formula, symmetry, system, theory, result
BiCoS3, P4mm, -2% uniaxial strain along [001], PBEsol, a 4.100 angstrom; mass per unit volume 6.244 g/cm3; avg. NN distance rNN 2.294 angstrom; shortest Bi nearest-neighbour distance 2.799 angstrom; longest Bi–neighbour distance in the first coordination sphere 3.050 angstrom; average strain perpendicular to the loading direction 0.964 %
FeCo2Si6, P-3m1, +1% uniaxial strain along [0001], PBEsol, a 3.745 angstrom; lattice constant c 9.342 angstrom; mass per unit volume 5.008 g/cm3; avg. NN distance rNN 2.303 angstrom; shortest Co nearest-neighbour distance 2.291 angstrom; longest Co–neighbour distance in the first coordination sphere 2.324 angstrom